Calculated properties

Q: What does B2GP-PLYP-D3(BJ)//ωB97X-D3(BJ) give for the gas-phase dissociative ionization e⁻ + SnMeBr → SnMe + Br⁺ + 2 e⁻ (remark: not checked against measurements)?
A: The thermochemical onset at 0 K is 15.14 eV.